At the DFT-r2SCAN level, an orthorhombic BiTaO4(010) slab shows a surface energy γ of 0.73 J m-2.
According to DFT-r2SCAN, NaZnBiSb (I4/mmm) has a modulus of rigidity of 12 GPa and an elastic modulus of 31 GPa.
According to DFT-r2SCAN, Ba3SnSe4Cl2 (Cmc21, orthorhombic) has a net spin moment of 0.00 μB/atom.
According to DFT-r2SCAN, SrCaScN2 (P3m1) (spin-orbit: if heavy) has a phonon-limited electrical resistivity at 300 K in the lowest-resistivity direction of 4.50 μΩ·cm, a maximum-to-minimum directional resistivity ratio of 109.39, a phonon-limited resistivity at 77 K from the Ziman formula (r2SCAN, including any spin-orbit correction) of 0.67 μΩ·cm, a d ln ρ_e-ph/dT at T = 300 K (r2SCAN, SOC-corrected where applicable) of 0.417 % per K, a r2SCAN Drude scattering time τ of electrons at 300 K, including any SOC correction of 119.3 fs and a Drude plasma energy at the r2SCAN level, with any correction for the spin-orbit interaction of 2.47 eV.
At the perturbation theory (r²SCAN) level, barium selenide (BaSe2) (C2/c, monoclinic) (temperature: 600, bands: hse06, carriers: electrons, doping: 19) shows a high-frequency dielectric constant used as input to AMSET of 6.6.
According to DFT-r2SCAN, a (112)-oriented surface of Ca-Co-Ni compound CaCo2Ni2 (I4/mmm, tetragonal) has a workfunction of 3.87 eV.
At the r²SCAN+rVV10 level, zirconium molybdenum telluride (Zr6MoTe2) (P-62m, hexagonal) shows a volumetric mass density of 7.59 g/cm^3, an energy above the convex hull of competing phases of 42 meV atom⁻¹, a cohesive energy E_c of 5.68 eV atom⁻¹ and a DOS at E_F of 0.85 per eV per atom.
At the r²SCAN+rVV10 level, Zn3GeP2Se2 (Pm, monoclinic) shows a volumetric mass density of 4.81 g/cm^3, an energy above the convex hull of competing phases of 69 meV atom⁻¹ and a cohesive energy E_c of 3.19 eV atom⁻¹.
At the Boltzmann equation in the hybrid HSE06 level, calcium cobalt oxide (CaCo2O4) (Pnma, orthorhombic) (temperature: 300) shows an average lattice thermal conductivity at 300 K from the Boltzmann transport equation (HSE06) of 29.86 W m⁻¹ K⁻¹, a HSE06 lattice thermal conductivity along the least conductive direction at 300 K of 18.3 W m⁻¹ K⁻¹, a κ_ph anisotropy ratio (max/min, 300 K, HSE06-BTE) of 2.84, a mean relative phonon linewidth at 300 K (BTE, HSE06) of 0.56 % and an off-diagonal fraction κ_OD/κ_L at 300 K from phonon Boltzmann transport at the HSE06 level of 1.66 %.
At the DFT-r2SCAN level, rhombohedral BiAlO3 (R3c, rhombohedral) shows a volumetric mass density of 8.49 g/cm^3, an energy above the convex hull of competing phases of 52 meV atom⁻¹ and a cohesive energy E_c of 5.13 eV atom⁻¹. When BiAlO3 (R3c) is measured, the density is 8.201 g/cm³ (perovskite, from unit-cell volume).
According to DFT-r2SCAN, the (331) surface of TiPt2Zn (Fm-3m) has a surface energy γ of 1.57 J m-2.
At the DFT-r2SCAN level, the (101) surface of SrTiPd2Bi2 (I-42d) shows a surface energy γ of 0.78 J m-2.
At the r²SCAN+rVV10 level, a (11-20)-oriented surface of lanthanum nitride (LaN) (R3m, rhombohedral) shows an IP of 2.74 eV.
At the DFT-r2SCAN level, the Ba-Mg-Ag compound BaMg2Ag4 (I4/mmm, tetragonal) shows a mean atomic volume of 22.4 A^3/atom.
According to r²SCANh, MgAlON (I41md, tetragonal) has a calculated smallest valence-to-conduction band separation at the same k-point of 5.81 eV and a volumetric mass density of 3.82 g/cm^3.
At the DFT-r2SCAN level, the V-Bi compound V6Bi (P4/nmm, tetragonal) shows a maximum local magnetic moment of 1.67 μ_B, a magnetization of 0.00 T and a magnitude of the spin polarization at the Fermi level of 0.00 %.